Simulation summary

[HSE06-D3(BJ)//r2SCAN+rVV10] Si(111):F with one F per top Si, etch step (*Si)3SiF + FNO(g) → (*Si)2SiF2 + *Si(NO) (FNO breaking the Si-Si back bond), 1.15 nm² cell (remark: r2SCAN+rVV10 missed its lab check on barriers; a lower path may exist; a structure isn't fully relaxed; its electronic state is in doubt; the path was followed in a higher electronic state): activation barrier (from an intermediate) = 0.82 eV